We ran r2SCAN+D3(BJ) on Ag2ThBr6 (P-31m) and found that its lowest optical phonon at the zone centre (negative if imaginary) is 24.54 cm⁻¹.

When tetragonal AlPdRhZn (P4mm) (+1.5% [110] uniaxial strain) is calculated with HSE06, the computed band gap is 0.00 eV.

We ran HSE12s on rhombohedral BHf2 (R-3m) and found that its computed band gap is 0.00 eV.

When tetragonal ILa3O4 (P4/mmm) is calculated with SG4, the static dielectric constant is 18.1.

When BaSr2Cu3O6 (C2/m) is calculated with r2SCAN, the formation energy is -1.87 eV/atom.

When orthorhombic AuCu4In3 (Pmm2) is calculated with r2SCAN, the density is 9.122 g/cm³, the mean distance to the nearest neighbour is 2.542 Å, the lattice constant a is 4.168 Å, the lattice constant b is 4.859 Å, the lattice constant c is 7.153 Å and the mean distance from In to its 6 nearest neighbours is 2.694 Å.

We ran HSE03 on In2GeS (R-3m) (on the lattice of In2SiS) and found that its computed band gap is 0.00 eV.

When rhombohedral AgErS2 (R-3m) (in the KErS2 lattice) is calculated with PBEsol, the density of states within about 0.2 eV of the Fermi level is 1.593 states/eV per atom, the mean Fermi velocity is 0.465 10⁵ m/s, the spin polarisation near the Fermi level is -92.22 % and the largest spin moment on one atom is 2.727 μB.